We ran HSE06 hybrid DFT on the (10-11) surface of Fe3Ga2 (space group R-3m) (10.1 Å film) and found that its calculated band-gap energy is 0.00 eV.
When a neutral antimony vacancy (next to 2 Al and 2 Ga) in Ga4Al2P3Sb3 (space group Pm, #6) (relative to the pure elements, supercell of 24 atoms) is calculated with rev-vdW-DF2 (remark: doubtful: it includes the strain energy of another functional's geometry), the ΔE_f is 2.28 eV.